Formula & Symmetry & System & Theory & Remark & Vertical optical emission energy, conduction band to defect, charge 0 before capture [eV] & Vertical absorption energy for exciting an electron from the defect at charge -1 to the conduction band [eV] \\
\hline
monoclinic HfO2 & P21/c & N on O's site, on the O site with 4 Hf neighbours at a mean 2.20 Å, net spin 1 μB at charge 0 and 0 μB at charge -1, in a metastable form at charge 0 & DD-r2SCAN & one charge is never the lowest (negative U); such values missed their lab check & 3.24 & 5.78 \\